Calculated properties

compound; system; theory; remark; core-level Sn 3d5/2 binding energy (from the valence band maximum of amorphous InGa3Zn2O8, calibrated to one measured line) [eV]
amorphous Al2O3 on amorphous InGa3Zn2O8; "added Sn atom (bonded to 3 O at 2.07 to 2.28 Å; 0.8 Å into the amorphous InGa3Zn2O8 from the interface) at Sn on Ga's site with added H (charge 0; 1.1 Å into the amorphous InGa3Zn2O8 from the interface) in a stack"; PBEsol ΔSCF on HSE06 geometries; "atoms' shifts narrowly missed their lab check; one small model of the interface"; 484.69